First-principles data

At the RPBE level, Co (cobalt) in P6$_{3}$/mmc (shear plane (10$\bar{1}$0), shear direction [0001], remaining stresses zero) (remark: the same calculation in PBEsol missed its lab check) shows a theoretical shear strength at the first true-stress peak of 5.80 GPa. At the r²SCAN level, CoSi (cobalt monosilicide) in P2$_{1}$3 (B20 structure, relaxed shear on (001) along [010]) (remark: this method missed its lab check) shows a theoretical shear strength at the first true-stress peak of 16.8 GPa and an ideal-strength-to-shear-modulus ratio of 0.124. According to RPBE, Nb (niobium) in Im$\bar{3}$m (shear plane (112), shear direction [11$\bar{1}$], remaining stresses zero) (remark: the same calculation in r2SCAN missed its lab check; in r2SCAN an instability sets in before the peak) has a theoretical shear strength at the first true-stress peak of 13.2 GPa.